We ran a collision-limit estimate on r²SCAN-D4//PBE0-D3(BJ) on the gas-phase reaction Sn(NMe2)(OH)3 → Sn(OH)3 + NMe2 (remark: not checked against measurements) and found that its maximum possible log10 k∞ at 200 °C, k∞ in s⁻¹ is -3.9, its maximum possible log10 k∞ at 300 °C, k∞ in s⁻¹ is 0.2 and its maximum possible log10 k∞ at 400 °C, k∞ in s⁻¹ is 3.0.